Within GFN1-xTB (tight binding), Mo2S3Se [P3m1, trigonal] (+3% uniaxial strain along [1-100]) (remark: doubtful: it relaxed to a cell whose proportions differ from the given one's by over 8%) is found to have an atomic volume of 18.8 Å^3/atom.

Within B3LYP, W3MoSe5Te3 [Pm, monoclinic] (+5.4% shear strain between [010] and [001]) (remark: doubtful: the step to a band edge, which was taken from another method's bands, may not hold here) is found to have a computed band gap of 1.56 eV.

Li2TaNbS6 [R-3] (-1.5% uniaxial strain along [0001]) was studied in PBEsol, where its DOS near EF (about ±0.2 eV) equals 0.061 states/eV per atom, its energy relative to the unstrained structure equals 1.326 meV atom⁻¹ and its tension-positive uniaxial stress equals -1.426 GPa.

Within WC, Sc4In3N7 [R-3m, rhombohedral] (R-3m order with 14% unlike pairs) is found to have a formation enthalpy of -1.32 eV atom⁻¹.

Within HSE06@PBE, HZO [P2_1/m, monoclinic] is found to have a computed smallest direct gap of 6.328 eV.

Ga4Sb3As [P3m1, trigonal] was studied in PW91, where its DOS near EF (about ±0.2 eV) equals 0.037 states/eV per atom.

Within PBEsol, Na2Ni2CS [P4mm, tetragonal] (-2% biaxial strain in the (001) plane) is found to have a DOS near EF (about ±0.2 eV) of 0.485 states/eV per atom, an energy relative to the unstrained structure of 5.551 meV atom⁻¹ and a ⟨σ∥⟩ (tension positive) of -2.527 GPa.

Within PBE, BiRuO3 [R3c, rhombohedral] (-1.6% biaxial strain in the (0001) plane) is found to have an atomic volume of 12.3 Å^3/atom.

Within r2SCAN, Ca2TaO4 [Cmce] (on the lattice of Ca2RuO4) is found to have a nearest-neighbor distance averaged over all atoms of 2.065 Å and an average distance from the Ta site to its 6 nearest neighbors of 1.994 Å.

Within r2SCAN, ScCu2GaO4 [P-3m1, trigonal] is found to have an electron effective mass m* of 0.50 m0.

Within r2SCAN, a sheet of WMoO6 (remark: doubtful) is found to have an ionization energy of 8.60 eV.

Within r2SCAN, Rb3NbO8 [I-42m] (-1.5% biaxial strain in the (100) plane, other dimensions held) is found to have an electron effective mass m* of 2.28 m0.

CGeSi4 [Imm2] (-1.5% uniaxial strain along [100]) was studied in PBEsol, where its maximum distance from Ge to its first-shell neighbors equals 2.327 Å and its mean lateral strain ε_lat equals 0.396 %.

Pb2HfTiO6 [R3m] was studied in rev-vdW-DF2 (remark: doubtful: it includes the strain energy of another functional's geometry), where its ΔE (vs. Pmm2 phase) equals 0.77 meV atom⁻¹.

Within WC, CoCu [P3m1, trigonal] (+0.75% biaxial strain in the (0001) plane) is found to have a net spin moment of 0.79 μB per atom.

Within r2SCAN, Hf2NbTi5Si8 [Pmm2, orthorhombic] (-1.2% biaxial strain in the (010) plane) is found to have a maximum distance from Nb to its first-shell neighbors of 2.871 Å and a (010) out-of-plane strain of 1.241 %.

Within PBEsol, Zr3TiO8 [P-4m2, tetragonal] (at 4 GPa) is found to have an atomic volume of 10.5 Å^3/atom.

Within HSE06, Sc2InN3 [P-3m1, trigonal] (+2% uniaxial strain along [0001]) is found to have a computed band gap of 2.03 eV.

PbMgSSe [Pmm2, orthorhombic] was studied in PET-OMat-S (machine-learned potential), where its atomic volume equals 26.7 Å^3/atom.

Mg2Cd4SeTe5 [Pmm2, orthorhombic] was studied in GLLB-SC, where its electron effective mass m* equals 0.15 m0.

HfTiNbN3 [P-3m1, trigonal] (+3% uniaxial strain along [0001], other dimensions held) was studied in LDA, where its computed band gap equals 0.00 eV.

Ba6Ti5MnO18 [P3m1, trigonal] was studied in PBE+U, where its highest spin moment of any atom equals 3.110 μ_B.

Within r2SCAN+rVV10, Pb2Si6C7Ge [P3m1, trigonal] is found to have a DOS near EF (about ±0.4 eV) of 0.124 states/eV per atom.

Within r2SCAN, MnPtPd2Ni4 [P4mm, tetragonal] is found to have a mass density of 11.33 g/cm^3, a nearest-neighbor distance averaged over all atoms of 2.556 Å, a length of lattice vector a of 3.728 Å, a lattice parameter c of 7.357 Å and an average distance from the Mn site to its 12 nearest neighbors of 2.607 Å.